Simulation summary

1. gas-phase oxygen transfer Rh(hfac)(CO)2 + N2O → RhO(hfac)(CO)2 + N2, hfac: hexafluoroacetylacetonate: PW6B95-D3(BJ) on a saddle from the learned potential OrbMol-v2 (remark: not checked against measurements; DFT didn't confirm this saddle; a far lower saddle may exist) electronic energy change from the separated reactants to the transition structure on the singlet potential energy surface 204.5 kJ/mol
2. gas-phase oxidative addition Cu(hfac) + HCl → CuH(hfac)Cl, hfac: hexafluoroacetylacetonate: PW6B95-D3(BJ) on a saddle from the learned potential OrbMol-v2 (remark: not checked against measurements; DFT didn't confirm this saddle) triplet-path TS energy relative to the isolated reactants (electronic, no ZPE) 249.7 kJ/mol
3. gas-phase HI activation by RuH2(PF3)3 through oxidative addition to yield RuH3I(PF3)3: PBE0-D3(BJ) on a saddle from the learned potential OrbMol-v2 (remark: not checked against measurements; DFT didn't confirm this saddle) electronic energy of the transition structure in step 2 of the 2-step singlet mechanism referenced to the isolated reactants -84.0 kJ/mol
4. the gas-phase oxidative addition RuH2(PF3)3 + SiH4 → RuH3(SiH3)(PF3)3: r2SCAN-D4 on a saddle from the learned potential OrbMol-v2 (remark: not checked against measurements; DFT didn't confirm this saddle) electronic energy of the transition structure in step 2 of the 2-step singlet mechanism referenced to the isolated reactants -111.6 kJ/mol
5. bimolecular gas-phase exchange Ru(CH3)F4 + Al(CH3)3 → Ru(CH3)2F3 + Al(CH3)2F: PBE0-D3(BJ) on a saddle from the learned potential OrbMol-v2 (remark: not checked against measurements; DFT didn't confirm this saddle) transition-state electronic energy relative to the separated reactants (quartet path) -115.6 kJ/mol
6. the gas-phase protolysis NbH3Cp2 + HCl → NbH3CpCl + CpH: r2SCAN-D4 on a saddle from the learned potential OrbMol-v2 (remark: not checked against measurements; DFT didn't confirm this saddle) electronic energy change from the separated reactants to the transition structure on the singlet potential energy surface 153.7 kJ/mol
7. bimolecular gas-phase exchange Ga(C2H5)3 + In(CH3)3 → Ga(C2H5)2(CH3) + In(C2H5)(CH3)2: ωB97M-V on a saddle from the learned potential OrbMol-v2 (remark: not checked against measurements; DFT didn't confirm this saddle) electronic energy change from the separated reactants to the transition structure on the singlet potential energy surface -44.2 kJ/mol
8. gas-phase conversion of RuHF4 to RuH2F3 via protonolysis by H2 with release of HF: r2SCAN-D4 on a saddle from the learned potential OrbMol-v2 (remark: not checked against measurements; DFT didn't confirm this saddle) transition-state electronic energy relative to the separated reactants (quartet path, step 2 of 2) 168.0 kJ/mol
9. gas-phase conversion of RuCl3I to RuCl2I2 via protonolysis by HI with release of HCl: r2SCAN-D4 on a saddle from the learned potential OrbMol-v2 (remark: not checked against measurements; DFT didn't confirm this saddle; a ground state's spin is unsure) electronic energy change from the separated reactants to the transition structure on the singlet potential energy surface 20.5 kJ/mol
10. the gas-phase oxidative addition MoI4 + HI → MoHI5: PBE0-D3(BJ) on a saddle from the learned potential OrbMol-v2 (remark: not checked against measurements; DFT didn't confirm this saddle) electronic energy change from the separated reactants to the transition structure on the singlet potential energy surface 81.4 kJ/mol
11. the gas-phase protolysis RuCl4 + HI → RuCl3I + HCl: PW6B95-D3(BJ) on a saddle from the learned potential OrbMol-v2 (remark: not checked against measurements; DFT didn't confirm this saddle; a ground state's spin is unsure) electronic energy change from the separated reactants to the transition structure on the singlet potential energy surface 36.8 kJ/mol
12. VCl4 + Si2H6 → V(SiH3)Cl3 + SiH3Cl (silylation, gas phase): r2SCAN-D4 on a saddle from the learned potential OrbMol-v2 (remark: not checked against measurements; DFT didn't confirm this saddle) relative electronic energy of the doublet TS (separated reactants = 0) 140.1 kJ/mol